DFT results

DFT-PBE gives SnSi<sub>3</sub>S<sub>8</sub> [C2, #5] ([010]–[001] shear strain: +1.8%) a strain energy E<sub>s</sub> of 0.529 meV/atom and a stress in shear of 0.397 GPa.